When a rearranged form of amorphous HfO2 with F, after adsorbing 1.7 HF per nm² (1.20 nm² cell) is calculated with r²SCAN+rVV10 (remark: a rebuilt layer, which a real surface needn't reach; one patch of a glass that a learned potential made), the ΔV_vac relative to the unmodified surface, referenced to the bulk-like potential in the slab interior is -0.74 eV.
When the process Zr(GeH₃)Cl₃(g) + e⁻ → Zr(GeH₃)Cl₂(g) + Cl⁺(g) + 2e⁻ is calculated with r²SCAN-D4//ωB97X-D3(BJ) (remark: not checked against measurements), the minimum energy thermochemically required for the reaction at 0 K is 18.18 eV.
When a Ti atom (bonded to 5 N at 2.02 to 2.22 Å; in the electrode's outer plane) in a stack of TiN(001)/a-Ta₂O₅/TiN(001) MIM structure is calculated with LAK ΔSCF on r²SCAN geometries (remark: atoms' shifts narrowly missed their lab check; one small model of the interface), the Ti 2p3/2 binding energy relative to the Fermi level, calibrated to one measured line is 455.05 eV and the ΔBE (Ti 2p, vs. electrode-interior mean) is 0.06 eV.
When a surface O atom (bonded to 3 Si; 3.7 Å below the adsorbate-free surface's top heavy atom) beside reacted SiHCl3 (split into Cl3Si (on O) and H (on Si)) on surface of dried amorphous SiO₂, with exposed Si atoms under strain and 1.4 free OH per square nanometre (0.69 nm⁻² coverage) is calculated with PBEsol ΔSCF on r²SCAN+rVV10 geometries (remark: its lab check passed, but had no case like this; one small patch, and a learned potential made the glass; the surface is metastable, as it has a lower form; other products may be lower), the O 1s XPS peak position on a binding-energy scale zeroed at the adsorbate-free surface's vacuum level and calibrated with one measured line is 538.99 eV and the EB(O 1s) − EB(substrate O 1s) is 0.81 eV.
We ran RPBE ΔSCF on r²SCAN+rVV10 geometries on a C atom (bonded to H and 2 C; one of 6 alike) of gaseous benzene (C6H6) (free molecule) and found that its C 1s BE (vs. E_vac, one-point calibration to experiment) is 290.23 eV and its C 1s core-level shift with respect to C bound to 4 H atoms in gaseous CH₄ is -0.61 eV.
When [Ru(C₂H₈N₂)(H₂O)₄]²⁺ in aqueous solution (octahedral, singlet, ligand bound by 2 amine N; ligand, in any protonation state: ethylenediamine) is calculated with B3LYP-D4/C-PCM with no outer waters, the O–H bond length for the most positively charged H is 0.971 Å, the zero-point energy is 570.4 kJ mol⁻¹ and the ruthenium coordination number (CN) is 6.
We ran DFT (LDA) on polar orthorhombic (Pca21) Hf0.5Zr0.5O2 with Mn on 6.25% of the cation sites and compensating vacancies on 3.12% of the O sites (stress-free, one quasi-random Hf15Zr15Mn2O62 cell, uniform polarization reversal with oxygen crossing the cation planes, through Pbcm) (remark: the same calculation in r2SCAN+rVV10 missed its lab check; real films switch at far lower fields) and found that its ideal coercive field from the steepest point of the switching energy profile, forward is 16.7 MV/cm and its intrinsic coercive field from the maximum slope of the switching path, backward is 16.8 MV/cm.
We ran RPBE on r²SCAN+rVV10 geometries on one Ca atom on free-standing graphene with a trivacancy (remark: the same calculation in r2SCAN+rVV10 missed its lab check) and found that its E_ads at the most favorable site, referenced to the isolated atom, positive for binding is 3.79 eV, its ETS − E_free atom for penetration through the sheet is -1.50 eV, its energy at the most stable site relative to an adatom on the pristine sheet is -3.43 eV and its ETS for penetration vs. adatom on the pristine sheet is -1.15 eV.
When a substitutional Cl impurity at the O site adjacent to the O vacancy (Cl(O)–V(O)) in rock-salt MgO (at the energy minimum of the migration path) is calculated with DFT (r2SCAN) (remark: a rival form or path lies close; not checked against measurements), the min eig(Pij), elastic dipole tensor, q = +3, EF − E_VBM = 0 (positive for expansion) is 23.1 eV, the elastic dipole P_mid (intermediate eigenvalue, positive for outward expansion of the crystal), charge +3, EF = VBM is 23.7 eV and the largest elastic dipole eigenvalue at charge +3, Fermi energy at the valence-band maximum (positive if the lattice expands) is 26.9 eV.
We ran r²SCAN+rVV10 on the reaction N(surface) + 3 HCl(g) → 3 Cl(surface) + NH3(g) on rearranged form of bare β-Si3N4(0001), after replacing 1.3 N per nm² by 3 Cl each (1.50 nm² cell) (remark: not checked against measurements; a rebuilt layer, which a real surface needn't reach; its edge-sharing tetrahedra may be unusually reactive) and found that its mean reaction energy between zero coverage and this coverage is -7.40 eV and its mean reaction energy between 0.7 nm⁻² and this coverage is -8.16 eV.
We ran ωB97M-V//ωB97X-D3(BJ) on the gas-phase dissociative ionization e⁻ + InMe(tBu) → In(tBu) + CH3⁺ + 2 e⁻ (remark: not checked against measurements) and found that its minimum energy thermochemically required for the reaction at 0 K is 10.94 eV.
When gaseous SiHClBr⁺ (singlet, cation of: bromochlorosilyl radical) is calculated with ωB97X-D3(BJ), the Si–H distance is 1.463 Å, the Si–Cl distance is 1.947 Å, the Si–Br distance is 2.092 Å, the bond angle ∠(Br–Si–Cl) is 121 degrees, the bond angle ∠(Br–Si–H) is 121 degrees and the bond angle ∠(Cl–Si–H) is 118 degrees.
We ran r²SCAN+rVV10//rev-vdW-DF2 on Ru(cymene)(chd) adsorbed on Ru(0001) precovered with 10.1 H per nm² (1.59 nm² cell, chd: 1,3-cyclohexadiene, cymene: p-cymene) (remark: the same calculation in rev-vdW-DF2 missed its lab check on clean surfaces; the search may have missed a lower arrangement of the layer) and found that its adsorption energy E_ads (negative = bound) is -1.88 eV and its change in E_ads with respect to the pristine surface (positive = less strongly bound) is 0.46 eV.
When a 3-atom Mo cluster on TiN(111) terminated by a complete F layer at the positions of the next N layer (energetically preferred flat adsorption geometry) is calculated with r²SCAN+rVV10 (remark: an idealized termination), the min. d(Mo–Mo), intracluster is 2.09 Å, the shortest bond length to surface F is 2.22 Å, the overall charge state of the cluster from Bader charge analysis is 0.95 e, the net Hirshfeld spin moment of the cluster is 1.0 μ_B and the adhesion energy relative to the free cluster frozen in its supported geometry (positive = bound) is 1.41 eV.
We ran unimolecular rate theory on ωB97M-V//PBE0-D3(BJ) on gaseous Sc(acac)3 (10 Pa in 100 Pa of N2, acac: acetylacetonate) (remark: this method missed its lab check on main-group rates) and found that its common logarithm of the upper bound to the total one-step unimolecular thermal decomposition rate in s⁻¹ at 100 °C is -21.5, its common logarithm of the upper bound to the total one-step unimolecular thermal decomposition rate in s⁻¹ at 200 °C is -12.7, its common logarithm of the upper bound to the total one-step unimolecular thermal decomposition rate in s⁻¹ at 300 °C is -7.0, its common logarithm of the upper bound to the total one-step unimolecular thermal decomposition rate in s⁻¹ at 400 °C is -3.0 and its temperature at which the upper bound on the total single-step unimolecular decomposition rate constant reaches 0.01 s⁻¹ is 430 °C.
When a coherent, periodic multilayer of rock-salt-type SrO and BaO with layers parallel to (111) (cation planes per layer: 2/1, stress: 0, space group: P-3m1, axes: pseudocubic, a ≤ b ≤ c) is calculated with r²SCAN+rVV10 (remark: not checked against measurements), the lattice constant a is 5.268 Å, the lattice parameter b is 5.268 Å, the cell length c is 5.268 Å, the V/Z is 36.55 Å^3 and the maximum deviation from 90° of the angles between lattice vectors is 0.2 degrees.